compound	functional	transition-state Hf–N bond length for the bond being broken [angstrom]	magnitude of the TS imaginary frequency with the slab atoms held fixed [cm⁻¹]	Bader charge on the adsorbate in the transition state (net) [e]	zero-point energy correction to the forward activation energy [eV]
HfH(NH)* → HfH* + NH* on Hf/N-terminated HfN(100)	rev-vdW-DF2	3.07	149	-1.01	-0.01